TASK predicts that an N vacancy near the interface of SiO2 on Si3N4 (model 2) (d_int = 0.0 Å (in a-Si3N4, from interface #1)) (remark: one site in one model; the same calculation in HSE06 missed its lab check) has an Et − Ev (0/-1), a-Si3N4 of 2.62 eV.